Calculated properties

Within PET-OMAD-S (machine-learned potential), Ti₂Zn₅Ir [#139] is found to have a G_VRH of 43.20 GPa, a modulus of elasticity (Hill average) of 117.2 GPa, a largest normal-mode wavenumber at the simulation cell's Brillouin-zone center of 292.2 cm⁻¹, a Hill-averaged Poisson ratio of 0.357, a polycrystalline longitudinal sound velocity of 4.641 km s⁻¹ and a transverse elastic wave velocity in the polycrystal of 2.191 km s⁻¹. Ba₃CdN₂O [#123] (at the lattice parameters of Ba₃CoN₂O) was studied in HSE06, where its calculated Eg^dir equals 0.948 eV. Zr₃S₂Se₄ [#146] (+1% strain applied along the [0001] axis) was studied in PET-OMat-S+D3(BJ) (machine-learned potential), where its average volume per atom equals 23.8 Å^3/atom. Ni₅GeSi [#123] was studied in HSE06, where its calculated band gap equals 0.00 eV. Within PET-MAD-S 1.6 (machine-learned potential), Ta₂Pd₃Ru₃Si₄ [#139] is found to have an E_form of -0.38 eV/atom. Within HSE06, La₂SnN [#166] (at the lattice parameters of Y₂SnN) is found to have a calculated band gap of 0.00 eV. Within PET-OMat-S (machine-learned potential), Na₂YInI₆ [#146] is found to have a G_VRH of 4.69 GPa, a modulus of elasticity (Hill average) of 12.47 GPa, a second-order elastic constant C11 of 17.93 GPa, a second-order elastic constant C12 of 9.04 GPa, a second-order elastic constant C13 of 9.39 GPa and a second-order elastic constant C33 of 18.37 GPa. ZrPtGe [#186] was studied in PBEsol, where its E_form equals -1.01 eV/atom. Cu2AuBiSe4 [I-42m] was studied in r²SCAN, where its theoretical density equals 7.117 g/cm^3, its mean nearest-neighbor separation equals 2.466 angstrom, its lattice constant a equals 5.789 angstrom, its c lattice constant equals 11.82 angstrom, its mean bond length at the Cu site for 4-fold coordination equals 2.398 angstrom and its mean bond length at the Au site for 4-fold coordination equals 2.575 angstrom. Within PBEsol, Mn₃FeNi₂Al₆ [#65] is found to have a mixing enthalpy with respect to P4/mmm MnFeAl₂ and P4/mmm MnNiAl₂ of -3.832 meV per atom, a Hill-averaged Poisson ratio of 0.253, a polycrystalline longitudinal sound velocity of 7.040 km s⁻¹, a transverse elastic wave velocity in the polycrystal of 4.048 km s⁻¹ and a θD from elastic constants of 583.3 K. Sr₂Zn₃Al [#8] was studied in HSE06, where its density of states within about 0.2 eV of the Fermi energy equals 0.420 states/eV per atom. BaSrAg₂Ge₆ [#38] was studied in PET-OMAD-S (machine-learned potential), where its G_VRH equals 25.63 GPa, its modulus of elasticity (Hill average) equals 67.61 GPa, its largest normal-mode wavenumber at the simulation cell's Brillouin-zone center equals 211.6 cm⁻¹, its mixing enthalpy with respect to I4mm SrAgGe₃ and I4mm BaAgGe₃ equals -0.161 meV per atom, its Hill-averaged Poisson ratio equals 0.319 and its polycrystalline longitudinal sound velocity equals 3.810 km s⁻¹. GaAl₂BAs₄ [#160] was studied in LDA, where its average volume per atom equals 20.0 Å^3/atom. Within LDA, Cs₂ZrCl₄Br₂ [#12] (remark: doubtful) is found to have a direction-averaged hole mass mh (harmonic mean) of 2.735 m_0. Within PBEsol, Al₄PN₂Sb [#115] is found to have a softest optical mode frequency at q = 0 (negative if unstable) of 74.76 cm⁻¹. Within N12, PrPt5 [Cmmm] is found to have a density of states within about 0.4 eV of the Fermi energy of 1.339 states/eV per atom, a degree of spin polarisation around EF of 50.25 % and a largest atomic spin magnetic moment of 2.048 Bohr magnetons.